DFT results

formula, space group, case, theory, result
Sc2Pt9Bi, P4/mmm, "Pd substituting for Pt (site 3 of 4), 1 in 18", DFT-PBEsol, lattice parameter a 3.987 Å; unit-cell parameter c 12.11 Å; mean dopant-site bond length (CN = 12) 2.799 Å; volume change per atom -0.050 %
triclinic In4SiGeS10, "P1, No. 1", -, DFT-HSE06, average distance from Si to its 4 nearest neighbors 2.140 Å